With DD-r²SCAN, we obtain for the complex formed by N replacing O and a Mg vacancy in B1 MgO (energetically preferred configuration in each charge state) (remark: not checked against measurements) a (+/-) transition level above the valence band of 2.94 eV, a ∂(ε(+1/-1) − E_VBM)/∂P of -7 meV/GPa and a d[EC − ε(+1/-1)]/dP of 72 meV/GPa.
Calculations on a N vacancy in beta-N4Si3 [P6_3/m, No. 176] (3-fold Si-coordinated N site, mean distance 1.74 Å, total magnetic moment 0 μB for q = -1 and 1 μB for q = -2, metastable configuration for q = -2) with HISS (remark: this method missed its lab check) yield a (-/2-) double acceptor level above the valence band of 5.70 eV and a (-/2-) double acceptor level below the conduction band of 0.93 eV.
With HISS, we obtain for the complex formed by Hf replacing In and an O vacancy in GaInO4Zn [P2/m, No. 10] (cation-ordered cell, In site with 6 O neighbours (mean In–O 2.19 Å), O site with 1 Ga + 3 In neighbours (mean 2.15 Å), total moment 1 μB at q = +2 and 0 μB at q = +1, metastable configuration at q = +1) (remark: one charge is never the lowest (negative U); the pair isn't bound at some charges; this method missed its lab check) a (2+/+) double donor level above the valence band of 3.24 eV and a (2+/+) double donor level below the conduction band of 0.80 eV.
Calculations on Cu replacing Pb in macedonite (O3PbTi) with G₀W₀@r²SCAN + r²SCAN relaxation energies (remark: less sure for a partly filled d or f shell; the host's gap is unsure; not converged with the cell's size; not checked against measurements) yield a (+/0) donor level above the valence band of 0.74 eV and a (0/-) acceptor level above the valence band of 2.71 eV.
Calculations on Ga vacancy in freestanding monolayer GaSe with r²SCAN+rVV10 (remark: such values missed their lab check) yield a (-/2-) double acceptor level above the valence band of 2.91 eV, a (-/2-) double acceptor level below the conduction band of -0.32 eV and a position of the -1/-2 defect transition level relative to E_vac of -3.17 eV.
With HSE06, we obtain for La on Hf's site in HfO2 [P42/nmc] (remark: less sure for a partly filled d or f shell; the host's gap may be too narrow; not checked against measurements) a (-/2-) double acceptor level above the valence band of 5.85 eV and a (-/2-) double acceptor level below the conduction band of 0.47 eV.
With HSE06, we obtain for N on O's site in amorphous In-Ga oxide (In:Ga = 1:5) (at an O site originally bonded to Ga at 1.80 Å, Ga at 1.85 Å, Ga at 1.95 Å) (remark: a learned potential made the glass; not checked against measurements, and a related check on crystals missed; one site in one model) a (+/-) transition level above the valence band of 1.78 eV.
Calculations on a single Ni atom adsorbed on suspended single-layer black phosphorus with r²SCAN+rVV10 + spin-orbit coupling (remark: such values missed their lab check) yield a (+/0) donor level above the valence band of -0.29 eV, a (+/0) donor level below the conduction band of 1.33 eV and a position of the +1/0 defect transition level relative to E_vac of -5.49 eV.
Calculations on Bi on O's site in free-standing monolayer BiOCl with rev-vdW-DF2 (remark: the same atoms are lower as another defect; one charge is never the lowest in HSE06 (negative U); such values missed their lab check) yield a (+/0) donor level above the valence band of 2.03 eV, a (+/0) donor level below the conduction band of 0.72 eV, a position of the +1/0 defect transition level relative to E_vac of -5.63 eV, a (0/-) acceptor level above the valence band of 1.77 eV, a (0/-) acceptor level below the conduction band of 0.98 eV and a position of the 0/-1 defect transition level relative to E_vac of -5.89 eV.
With DD-PBE0 on r²SCAN geometries, we obtain for an extra Ag atom in amorphous As2Se3 (mean over cells' lowest sites) (remark: not checked against measurements; a learned potential made the glass; the guest binds to a flaw of the glass in some cells) a (+/-) transition level above the valence band of 0.97 eV.
With r²SCAN with HSE06 band edges, we obtain for Ca replacing C in 3C-CSi a (2+/+) double donor level above the valence band of 1.55 eV and a (2+/+) double donor level below the conduction band of 0.67 eV.
With HSE06, we obtain for Br replacing O in bixbyite In2O3 (energetically preferred configuration in each charge state) (remark: not checked against measurements) a (3+/2+) triple donor level above the valence band of 0.32 eV, a ∂(ε(+3/+2) − E_VBM)/∂P of -19 meV/GPa and a d[EC − ε(+3/+2)]/dP of 56 meV/GPa.